{"formula": "oxygen on Pt_ML/Ru(0001) exposed to 100 L O₂ at 300 K", "xc": "PET-MAD (a learned potential)", "adsorption energy of the last O atoms added [eV]": -0.785, "mean Ead of atomic oxygen [eV]": -1.17}
{"formula": "oxygen on Pd_ML/Au(111) exposed to 300 L O₂ at 600 K", "xc": "PET-MAD (a learned potential)", "adsorption energy of the last O atoms added [eV]": -1.42, "mean Ead of atomic oxygen [eV]": -1.98}
{"formula": "oxygen on Pd_ML/Ru(0001) exposed to 3 L O₂ at 350 K", "xc": "PET-MAD (a learned potential)", "adsorption energy of the last O atoms added [eV]": -1.04, "mean Ead of atomic oxygen [eV]": -1.40}